Calculated properties

An In atom (bonded to 5 O; 3.86 Å from the defect) at an O vacancy (charge 0; the missing O was bonded to 2 In and 1 Ga; nearest metals Ga at 1.7 Å, In at 2.0 Å, In at 2.5 Å, Zn at 2.9 Å and In at 3.0 Å) in amorphous InGaZnO<sub>4</sub> generated with a cooling rate of 270 K/ps was studied in HSE06 on r2SCAN geometries (remark: such values missed their lab check, which had only other elements; a learned potential made the glass), where its ¹¹⁵In quadrupole coupling C_Q (eQV_zz/h) equals 82 MHz.
Within LAK on r2SCAN geometries, an In atom (bonded to 5 O; 3.10 Å from the defect) at interstitial H (charge -1; as H on metal; nearest metals In at 1.9 Å, In at 2.0 Å, In at 2.9 Å, In at 3.1 Å and In at 3.1 Å) in a-In<sub>2</sub>O<sub>3</sub> (remark: such values missed their lab check, which had only other elements; a learned potential made the glass; usually not the lowest form at this charge) is found to have a ¹¹⁵In quadrupole coupling C_Q (eQV_zz/h) of 309 MHz.
Within HSE06 on r2SCAN geometries, an In atom (bonded to 5 O and 1 H; to 6 O without the defect; 2.44 Å from the defect) at an O vacancy holding one H (charge +1; as H on metal; the missing O was bonded to 4 In; nearest metals In at 2.0 Å, In at 2.4 Å, In at 2.5 Å, In at 2.6 Å and In at 3.2 Å) in amorphous In-Ga mixed oxide with a molar In-to-Ga ratio of 3:1 (remark: such values missed their lab check, which had only other elements; a learned potential made the glass) is found to have a ¹¹⁵In quadrupole coupling C_Q (eQV_zz/h) of 125 MHz.
An In atom (bonded to 6 O at 2.08 to 2.53 Å) in In-Ga-Zn oxide (amorphous, 3:1:1 metal atomic ratio) (pristine structure from quench run 4) was studied in r2SCAN with semicore states (remark: such values missed their lab check, which had only other elements; a learned potential made the glass), where its ¹¹⁵In quadrupole coupling C_Q (eQV_zz/h) equals -293 MHz.